First-principles data

Q: What does PBEsol give for SrIn₂O₄ [Ama2]?
A: The orientationally averaged effective hole mass (harmonic average) is 1.147 m_0.

Q: What does PBEsol give for La₂NiAl₄Ge₂ [I4/mmm] (+1.2% equibiaxial strain in (100))?
A: The V/N is 20.0 Å³/atom.

Q: What does r²SCAN give for BaPdGa₆ [P4/mmm] (-1% equibiaxial strain in (001))?
A: The ε⊥ (normal to the (001) plane) is 0.774 %.

Q: What does PBEsol give for Ba₂LaRuO₆ [R-3] (-0.8% axial strain in the [1-100] direction)?
A: The net magnetic moment μ is 0.30 μB per atom.